- interstitial O near the interface of amorphous HfO2 on amorphous In3GaZn2O8, 4.3 Å into the amorphous In3GaZn2O8 from interface 2, bonded to 2 In + 2 Zn at charge +2, bonded to 3 In + 1 Zn at charge -2: r²SCAN (remark: one site in one model; a metastable level in HSE06; the glass itself may hold the carrier; the defect moves or rebonds away from this site; the same calculation in HSE06 missed its lab check) ε(+1/0) − E_VBM, a-In3GaZn2O8 0.46 eV